BaSrCu₂P₂ [P3̄m1, trigonal] by r²SCAN -> average Bader volume of Ba 25.8 Å³, average Bader volume of Sr 18.3 Å³, average Bader volume of Cu 17.0 Å³, average Bader volume of P 26.9 Å³
Pd5Au5In2 [C2/m] by r²SCAN -> average Bader volume of Pd 16.1 Å³, average Bader volume of Au 18.1 Å³, average Bader volume of In 14.6 Å³
Ba₄AgAu₃ [Pm, monoclinic] by r²SCAN -> average Bader volume of Ba 31.0 Å³, average Bader volume of Ag 35.3 Å³, average Bader volume of Au 37.8 Å³
LuAG (lutetium aluminium garnet) by r²SCAN -> average Bader volume of Lu 11.3 Å³, average Bader volume of Al 3.4 Å³, average Bader volume of O 13.3 Å³
Rb₂KHfOF₅ [I4mm, tetragonal] by r²SCAN -> average Bader volume of Rb 28.0 Å³, average Bader volume of K 17.9 Å³, average Bader volume of Hf 10.1 Å³, average Bader volume of O 20.3 Å³, average Bader volume of F 17.1 Å³
K₂SiAs₂ [Ibam, orthorhombic] by r2SCAN+rVV10 -> average Bader volume of K 23.2 Å³, average Bader volume of Si 13.4 Å³, average Bader volume of As 42.5 Å³
Nd₂Co₁₅Ga₂ [R3̄m, rhombohedral] by r²SCAN -> average Bader volume of Nd 17.6 Å³, average Bader volume of Co 12.7 Å³, average Bader volume of Ga 12.9 Å³
Rb3Ca2Br3Cl4 [Immm] by r2SCAN+rVV10 -> average Bader volume of Rb 31.1 Å³, average Bader volume of Ca 12.7 Å³, average Bader volume of Br 40.8 Å³, average Bader volume of Cl 38.2 Å³
ScHfGa₂ [P4/mmm, tetragonal] by r²SCAN -> average Bader volume of Sc 12.4 Å³, average Bader volume of Hf 16.5 Å³, average Bader volume of Ga 22.1 Å³
GdFe₂GeP [I4mm, tetragonal] by r²SCAN -> average Bader volume of Gd 16.8 Å³, average Bader volume of Fe 12.4 Å³, average Bader volume of Ge 18.9 Å³, average Bader volume of P 18.3 Å³
Ba₂Ag₂Zn₃ [C2/m, monoclinic] by r²SCAN -> average Bader volume of Ba 31.2 Å³, average Bader volume of Ag 29.4 Å³, average Bader volume of Zn 23.3 Å³
Dy₂OSeF₂ [P6₃/m, hexagonal] by r²SCAN -> average Bader volume of Dy 13.7 Å³, average Bader volume of O 11.8 Å³, average Bader volume of Se 29.2 Å³, average Bader volume of F 12.4 Å³